Computed values

Calculations on O₂P (I4₁/amd) with DFT-PBEsol yield a volume of 10 A^3/atom.
Calculations on CMg₂NTi₄ (P-3m1) with DFT-r2SCAN yield a volume of 15 A^3/atom.
With MACE-MPA-0 (machine-learned potential), we obtain for the bismuth ruthenium scandium oxide Bi₂RuScO₆ (P4/mmm) a volume of 13 A^3/atom.
Calculations on Hf₃O₈Si (I-42m) with SevenNet-l3i5+D3(BJ) (machine-learned potential) yield a volume of 11 A^3/atom.
Calculations on C₄H₁₂Si (Pnma) (at 8 GPa) with SevenNet-l3i5+D3(BJ) (machine-learned potential) yield a volume of 6 A^3/atom.
Calculations on intermetallic MgNiPtIn (P4/mmm) with SevenNet-0 (machine-learned potential) yield a volume of 16 A^3/atom.
Calculations on La₄Mg₄N₄O₃S (Cm) ((001) plane strained biaxially by +1.5%) with DFT-r2SCAN yield a volume of 18 A^3/atom.
With PET-OMat-S (machine-learned potential), we obtain for intermetallic Ti₂TaMoCu₂ (P4mm) a volume of 15 A^3/atom.
With DFT-PBEsol, we obtain for Hg3Zn5S6Te2 (P3m1) (+0.5% uniaxial strain along [0001]) a volume of 24 A^3/atom.
With MACE-MPA-0 (machine-learned potential), we obtain for SrCuO6I (P-31m) a volume of 15 A^3/atom.
Calculations on ordered Al₀.₁₂₅Sc₀.₈₇₅N (R-3m) with SevenNet-0 (machine-learned potential) yield a volume of 11 A^3/atom.
Calculations on Ti4RuFe3 (I4/mmm) (-2.25% biaxial strain in the (001) plane) with vdW-DF3-opt1 yield a volume of 13 A^3/atom.
Calculations on NbW2AgAl5 (C2) with DFT-PBEsol (remark: doubtful: it relaxed to a cell whose proportions differ from the given one's by over 8%) yield a volume of 16 A^3/atom.
With DFT-r2SCAN, we obtain for the magnesium scandium vanadium oxide Mg₂ScVO₆ (R3) a volume of 10 A^3/atom.
With DFT-r2SCAN, we obtain for C₄H₇BrINTe₂ (Cc) (uniaxial [001] strain of +1%) a volume of 17 A^3/atom.
With DFT-r2SCAN, we obtain for Y2CuGe6 (Amm2) (-1% uniaxial strain along [010]) a volume of 19 A^3/atom.
Calculations on AlAs₃Ga₄N₂ (R3m) with DFT-PBEsol yield a volume of 18 A^3/atom.
With AM05, we obtain for intermetallic AlTaNi₂ (P4/mmm) a volume of 13 A^3/atom.
With DFT-r2SCAN, we obtain for Al8As3Sb5 (R3m) (at 4 GPa) a volume of 25 A^3/atom.
With PET-OMat-S (machine-learned potential), we obtain for HfZr3Zn2Al6 (R3m) a volume of 17 A^3/atom.
Calculations on ordered Sn₀.₂₅Si₀.₇₅ (Pmmn) with DFT-PBEsol yield a volume of 23 A^3/atom.
With DFT-r2SCAN, we obtain for AgCu2GaTe4 (I-42m) a volume of 28 A^3/atom.
Calculations on the lead magnesium tin sulfide PbMgSn₂S₄ (Cmmm) with MACE-MPA-0 (machine-learned potential) yield a volume of 24 A^3/atom.
With DFT-PBEsol, we obtain for intermetallic Fe₄CoIn₂ (R-3m) a volume of 13 A^3/atom.